Simulation summary

At the r2SCAN+rVV10 level, a freestanding sheet of GeSc$_{2}$Se$_{4}$ (biaxial in-plane strain ε = -1.5%) (remark: doubtful) shows an electron affinity of 5.0 eV.

According to DFT-HSE06, a sheet of CdBr2 has an electron affinity of 3.6 eV.

According to DFT-r2SCAN, a freestanding sheet of Bi$_{5}$SbSeTe$_{8}$ (biaxial in-plane strain ε = -1%) has an electron affinity of 4.3 eV.

At the r2SCAN+rVV10 level, a freestanding sheet of GeSe shows an electron affinity of 4.2 eV.

According to DFT-PBE, a freestanding sheet of SnSe (biaxial in-plane strain ε = +0.75%) has an electron affinity of 3.4 eV.

According to PBE+D4, a freestanding sheet of BiSbTe$_{3}$ has an electron affinity of 4.2 eV.

At the DFT-PBEsol level, a nanosheet of GeBiSbTe4 (remark: doubtful) shows an electron affinity of 5.0 eV.

At the DFT-PBE level, a sheet of Sn3Se4S2 (+1% uniaxial strain in its plane, at right angles to a shortest lattice vector) shows an electron affinity of 5.3 eV.

At the DFT (LDA) level, a freestanding sheet of ZrSn$_{3}$S$_{8}$ shows an electron affinity of 6.2 eV.

According to DFT-PBE, a freestanding sheet of ZrSnS$_{4}$ has an electron affinity of 6.3 eV.

According to DFT-PBE, a freestanding sheet of Al$_{2}$BN$_{3}$ (biaxial in-plane strain ε = -1%) has an electron affinity of 2.0 eV.

At the DFT-PBE level, a freestanding sheet of As$_{2}$STe$_{2}$ (remark: doubtful) shows an electron affinity of 5.0 eV.